Computed values

Task: estimate the r²SCAN+rVV10 result for Ca3SnTe4 (space group P4/mmm).
Answer: density 4.85 g/cm³, energy above competing phases 12 meV/atom and cohesive energy 4.02 eV/atom

Q: What does r²SCAN+rVV10 give for wolframite-type MgWO4 (space group P2/c)?
A: The density is 6.98 g/cm³, the energy above competing phases is -110 meV/atom and the cohesive energy is 6.28 eV/atom.
Measurements on it find a density of 6.89 g/cm³.

Task: estimate the r2SCAN meta-GGA result for Cr3 Cu3 Te8 (space group R-3m).
Answer: density 6.53 g/cm³, energy above competing phases 35 meV/atom, cohesive energy 3.16 eV/atom and states at Fermi level 0.42 per eV per atom

Q: What does r2SCAN meta-GGA give for Se1 Th1 (space group P4/nmm)?
A: The density is 9.81 g/cm³, the energy above competing phases is -58 meV/atom, the cohesive energy is 5.96 eV/atom and the states at Fermi level is 0.64 per eV per atom.
When Se1 Th1 (NaCl type, Fm-3m) is measured, the density is 10.18 g/cm³ (X-ray density, X-ray diffraction).